First-principles data

| compound | symmetry | method | formation energy per atom [eV atom⁻¹] |
|---|---|---|---|
| SnSi$_5$C$_6$ | P31m, #157 | PBE | -0.1 |